Simulation summary

Heusler ZrAu2In (Fm-3m) by HSE12s → electronic density of states near the Fermi level (within about 0.4 eV) 0.278 states/eV per atom
Ir, neutral native Ir interstitial (Ir_i), supercell size: 27 atoms, reference: pure elements by GGA-PBEsol → formation enthalpy 11.75 eV